Within rev-vdW-DF2, HCOOH* dissociation to COOH* + H* on F/Ir(211) with 12.8 F atoms/nm² (periodic surface cell of 1.09 square nanometres) (remark: the layer rearranges into a higher form than its reference, and a lower one may exist) is found to have a C-H distance in the transition state (breaking bond) of 1.38 Å, a magnitude of the transition state's imaginary frequency (rigid slab) of 547 cm-1, a net Bader charge on the adsorbate in the transition state of 0.20 e and a zero-point correction to the forward barrier of -0.20 eV. Within rev-vdW-DF2, CHCHCCCHCHCC(a) → CCHCCCHCHCC(a) + H(a) on the Rh(100) facet is found to have a C-H distance in the transition state (breaking bond) of 1.59 Å, a magnitude of the transition state's imaginary frequency (rigid slab) of 762 cm-1, a net Bader charge on the adsorbate in the transition state of -1.03 e and a zero-point correction to the forward barrier of -0.13 eV. Within rev-vdW-DF2, CH3CHCH3* → CH3CCH3* + H*, Al/Cu-terminated η2-CuAl(001), axes b < c < a is found to have a C-H distance in the transition state (breaking bond) of 2.23 Å, a magnitude of the transition state's imaginary frequency (rigid slab) of 380 cm-1, a net Bader charge on the adsorbate in the transition state of -1.19 e and a zero-point correction to the forward barrier of -0.20 eV. the reaction NiCp2* → Ni(cyclo[CCHCHCHCH])(Cp)* + H* on Ni/Si-terminated NiSi(010) (axes b < a < c) was studied in rev-vdW-DF2, where its C-H distance in the transition state (breaking bond) equals 1.68 Å, its magnitude of the transition state's imaginary frequency (rigid slab) equals 438 cm-1, its net Bader charge on the adsorbate in the transition state equals -1.01 e and its zero-point correction to the forward barrier equals -0.17 eV. the reaction Ru(EtCp)(dmpd)* + O* → Ru(cyclo[C(CH2CH3)CCHCHCH])(dmpd)* + OH* on Ru(10-15) precovered with 5.9 O per nm² (1.69 nm² cell, dmpd: 2,4-dimethylpentadienyl) was studied in rev-vdW-DF2 (remark: the barrier may be far too high, as the path may not begin at the reactant's lowest pose; the layer rearranges into a higher form than its reference, and a lower one may exist; the search may have missed a lower arrangement of the layer), where its C-H distance in the transition state (breaking bond) equals 1.28 Å, its H-O distance in the transition state (forming bond) equals 1.27 Å, its magnitude of the transition state's imaginary frequency (rigid slab) equals 1059 cm-1, its net Bader charge on the adsorbate in the transition state equals -0.86 e and its zero-point correction to the forward barrier equals -0.23 eV. the reaction Mo(C6H6)2* + O* → Mo(cyclo[CCHCHCHCHCH])(C6H6)* + OH* on Mo(111) was studied in rev-vdW-DF2, where its C-H distance in the transition state (breaking bond) equals 1.42 Å, its H-O distance in the transition state (forming bond) equals 1.22 Å, its magnitude of the transition state's imaginary frequency (rigid slab) equals 1297 cm-1, its net Bader charge on the adsorbate in the transition state equals -1.49 e and its zero-point correction to the forward barrier equals -0.14 eV.